Calculated properties

| Formula | Case | Method | Remark | Result |
|---|---|---|---|---|
| SiH₃F* → SiH₃* + F* on the Si-terminated NiSi₂(111) surface | - | harmonic transition-state theory on r2SCAN+rVV10//rev-vdW-DF2 | the same calculation in rev-vdW-DF2 missed its lab check on barriers | log10 of the forward rate constant in s⁻¹ at 200 °C 2.2; log10 of the forward rate constant in s⁻¹ at 300 °C 3.9; log10 of the forward rate constant in s⁻¹ at 400 °C 5.1; log10 of the site-normalized backward rate constant in s⁻¹ at unit coverages, 300 °C -4.6; log10 of the reactive uptake coefficient per gas-surface collision at T = 300 °C -9.0 |
| pristine (1̄11) facet of m-HfO₂ | one impact of a neutral 15 eV Ar atom, incident along the normal, on a line that passes 0.80 Å from O 1.2 Å below the top and 1.59 Å from Hf 1.2 Å below the top, slab at 0 K, at the moment of the greatest force on the projectile | r2SCAN+rVV10 on r2SCAN geometries | not checked against measurements; one trajectory, not a mean | potential energy relative to the slab at rest and the projectile at infinity 8.69 eV |
| electron-induced dipolar dissociation of gaseous SnCl₃(O₂CH) into Cl⁻ and SnCl₂(O₂CH)⁺ | - | PBE0-D3(BJ)//ωB97X-D3(BJ) | not checked against measurements | minimum energy thermochemically required for the reaction at 0 K 7.86 eV |
| bare MgO(100) | Si atom (in H9NSi3; bonded to 4 H and N, and to O of the surface) of reacted trisilylamine (rearranged), coverage 0.71 per nm² | PBEsol ΔSCF on r2SCAN+rVV10 geometries | not checked against measurements; other products may be lower | Si 2p3/2 core-level shift (CLS) referenced to Si coordinated by 3 H and N in gas-phase SiH₃(NSi₂H₆) -2.64 eV |
| polar orthorhombic (Pca21) Hf0.5Zr0.5O2 with Sn on 6.25% of the cation sites and uncompensated vacancies on 3.12% of the O sites | stress-free, one quasi-random Hf15Zr15Sn2O62 cell | HSE06 | not checked against measurements | a 5.281 Å; b-axis length 5.033 Å; lattice parameter c 5.091 Å |
| Mg at the symmetric Σ7 [1̄11] tilt grain boundary on the (321) plane in bcc Mo | one impurity atom per 0.93 nm² | r2SCAN | only its sign was checked against measurements | Rice-Wang strengthening energy per solute atom (positive = strengthening, negative = embrittling), solute left at its as-cleaved site -0.65 eV; change in work of separation per unit area (solute left in its as-cleaved position) -0.11 J/m^2 |
| the reaction 1/2 [RhCl3]2(g) → Rh(s) + 3/2 Cl2(g) | - | CCSD(T) with measured sublimation enthalpies | - | enthalpy change of the reaction at 298 K 0.45 eV |
| O in place of one Si atom in the top plane of the Si-terminated PtSi(011) surface | axes b < a < c, O relaxes off the site | rev-vdW-DF2 | a host atom moved far off its site; metastable, as the impurity lies lower away from the site | height of the oxygen atom over the uppermost atoms of the pristine surface 0.65 Å; off-center displacement of O 1.52 Å; nearest-neighbor O–Si distance 1.61 Å; net Bader charge of O -1.23 e; largest shift in a host atom's position 1.42 Å |
| a-SiO₂ (4.1 OH/nm²) | reaction [C5H12O2Si]H* + RuO4 → [C5H12O2Si]ORuO2(OH)* at a full inhibitor layer of trimethoxy(propyl)silane (bound by Si(nPr)(OMe)3 + H* → SiC5H13O2* + CH4O; 2.8 per nm²), less one molecule per cell,, 1.45 nm² supercell | optB88-vdW//r2SCAN+rVV10 | not checked against measurements; one patch of a glass that a learned potential made; the slab has a lower form | transition-state energy referenced to the reactants at infinite separation 0.23 eV; reaction barrier from the adsorbed state 1.00 eV; energy change of reaction from isolated reactants to adsorbed products -1.52 eV |
| the gas-phase abstraction BBr3 + SiH3 → BBr2 + SiH3Br | - | transition-state theory with Eckart tunneling on ωB97M-V//ωB97X-D3(BJ) | - | log10 k_HPL at 100 °C (k in cm³/molecule/s) -18.0; log10 k_HPL at 200 °C (k in cm³/molecule/s) -17.1; log10 k_HPL at 300 °C (k in cm³/molecule/s) -16.5; log10 k_HPL at 400 °C (k in cm³/molecule/s) -16.0 |
| neutral Ar atom interacting with a neutral W atom in vacuum | putative electronic ground state | scalar-relativistic r2SCAN | - | energy of the highest occupied orbital at an internuclear distance of 0.7 Å -4.91 eV; energy of the highest occupied orbital at an internuclear distance of 0.8 Å -5.26 eV; energy of the highest occupied orbital at an internuclear distance of 0.9 Å -4.80 eV; energy of the highest occupied orbital at an internuclear distance of 1 Å -4.47 eV; energy of the highest occupied orbital at an internuclear distance of 1.1 Å -4.42 eV; energy of the highest occupied orbital at an internuclear distance of 1.2 Å -4.02 eV |
| InGaZnO₄ with an amorphous structure | O atom (neighbours Zn at 1.94 Å (which has 4 O), Zn at 1.95 Å (4 O), Zn at 2.06 Å (5 O), In at 2.51 Å (6 O); 3.32 Å from the defect) at an O vacancy (charge 0; the missing O was bonded to 2 In and 2 Zn; nearest metals In at 1.7 Å, Zn at 1.8 Å, In at 2.4 Å, Ga at 3.0 Å and Zn at 3.5 Å), broadening of 1 eV, energy axis shifted so the ZnO peak matches experiment | r2SCAN with a full core hole | not checked against measurements; a learned potential made the glass; includes a lasting rearrangement of the glass | O K-edge XAS peak cross-section (1st of 2 peaks) 0.85 Mb; O K-edge XAS peak cross-section (peak 2 of 2) 1.04 Mb |
| neutral Kr atom interacting with a neutral Xe atom in vacuum | lowest-energy electronic solution found, vs. two non-interacting atoms | scalar-relativistic r2SCAN | this method missed its lab check on noble gases' repulsion below 80 eV | pair potential V(r) at r = 3.5 Å 0.090 eV; pair potential V(r) at r = 3.75 Å 0.025 eV |
| non-polar orthorhombic (Pbcn) HfO2 with Al on 6.25% of the cation sites and compensating vacancies on 1.56% of the O sites, with the dopants filling adjacent cation planes in turn, normal to the polar phase's b axis | fully relaxed Hf₃₀Al₂O₆₃ supercell | r2SCAN+rVV10 | not checked against measurements | shortest pseudocubic lattice parameter 4.896 Å; intermediate pseudocubic lattice constant 5.168 Å; largest pseudocubic lattice parameter 5.651 Å |
| Mg in place of Al at the 180° domain wall on (10-10) in wurtzite AlN | the zigzag inversion boundary IDB*, charge -1, one defect per 185 Å² of wall, wall moving held flat | LDA on r2SCAN+rVV10 geometries | not checked against measurements | barrier to domain-wall motion in the defect-free reference, same wall area 5.791 eV |
| second transition state in the aqueous cleavage of the Si-N bond of Si(OPO(OH)2)(OH)2-NHSiH3 (a cluster model of nitride in phosphoric acid) by HF | 3 further explicit waters, etchant at 1 mol/L, associative path; at this point: Si-N breaks | B3LYP-D4/C-PCM | - | distance between the central Si and the leaving N 2.671 Å; imaginary-mode frequency ν_i (magnitude) 62 cm⁻¹ |